Simulation summary

Task: estimate the r2SCAN+rVV10 result for Fm-3m Li3Sb(100) on Pa-3 MgTe2(100).
Answer: ideal work of separation (W_sep) 0.850 J/m2, shortest interatomic distance across the interface 2.66 Å and dipole-induced potential shift at the interface -2.10 eV

Q: What does r2SCAN+rVV10 give for a zinc diphosphide (001) (P4_32_12)/zinc selenide (100) (F-43m) stack?
A: The ideal work of separation (W_sep) is 0.475 J/m2, the shortest interatomic distance across the interface is 2.32 Å and the dipole-induced potential shift at the interface is -0.334 eV.

Task: estimate the r2SCAN+rVV10 result for I4/mcm Mo5Ge3(100) on R-3c AlF3(01-12) (remark: this method failed a lab check: work of separation).
Answer: ideal work of separation (W_sep) 0.416 J/m2

Q: What does r2SCAN+rVV10 give for BeIn6F8 (F-43m)?
A: The theoretical density is 4.60 g/cc and the cohesive energy Ec is 3.94 eV per atom.

Q: What does r2SCAN+rVV10 give for a Ta2Se3 (10-1) (P2_1/m)/lanthanum oxide (0001) (P-3m1) stack (remark: this method failed a lab check: work of separation)?
A: The ideal work of separation (W_sep) is 0.849 J/m2.

Task: estimate the DFT (PBEsol) result for Ho3Pt2Al4 (P-62m, No. 189).
Answer: bulk modulus K 106 GPa

Task: estimate the r2SCAN+rVV10 result for an indium (110) (I4/mmm)/calcium hydride (100) (Pnma) stack.
Answer: shortest interatomic distance across the interface 1.99 Å and dipole-induced potential shift at the interface 0.384 eV

Q: What does r2SCAN+rVV10 give for Pnma YF3(010) on Fm-3m BaSe(100)?
A: The ideal work of separation (W_sep) is 0.405 J/m2, the shortest interatomic distance across the interface is 2.69 Å and the dipole-induced potential shift at the interface is 0.470 eV.

Q: What does r2SCAN+rVV10 give for a nickel (100) (Fm-3m)/calcium sulfide (100) (Fm-3m) stack (remark: this method failed a lab check: work of separation)?
A: The ideal work of separation (W_sep) is 1.36 J/m2.

Q: What does r2SCAN+rVV10 with HSE06 band edges give for the tin diselenide (0001) (P-3m1)/barium iodide (001) (Pnma) interface?
A: The VBM of SnSe2 relative to BaI2 is -0.639 eV and the CBM of SnSe2 relative to BaI2 is -3.27 eV.

Q: What does r2SCAN+rVV10 with HSE06 band edges give for an iridium (001)/Zr-terminated orthorhombic perovskite-structured strontium zirconate (010) stack?
A: The Schottky barrier to the conduction band is 2.75 eV.

Q: What does r2SCAN meta-GGA give for Zr6CoGe2 (P-62m, No. 189)?
A: The mean atomic volume is 20 Å³ per atom.

Task: estimate the r2SCAN+rVV10 result for Fm-3m Pt(100) on P42/mnm ZnF2(101), fit 4.
Answer: shortest interatomic distance across the interface 2.20 Å and dipole-induced potential shift at the interface -0.331 eV

Q: What does r2SCAN+rVV10 give for an indium niobate (010) (P2/c)/indium tantalate (010) (P2/c) stack?
A: The ideal work of separation (W_sep) is 2.28 J/m2, the shortest interatomic distance across the interface is 2.22 Å and the dipole-induced potential shift at the interface is -0.0554 eV.

Q: What does r2SCAN meta-GGA give for YNi2Si2 (I4/mmm, No. 139)?
A: The exothermicity of the reaction with Mg(s) is 0.00 eV per Mg atom and the first-step mass gain due to Mg uptake is 0.0 %.

Task: estimate the r2SCAN with HSE06 band edges result for the ytterbium/gallium phosphide (100) interface (remark: this method failed a lab check: a barrier's change between two contacts on one III–V crystal; this method failed a lab check: a barrier's change between two nitrides or other such compounds on Si or Ge).
Answer: Schottky barrier to the conduction band 0.647 eV and Schottky barrier to the valence band 1.59 eV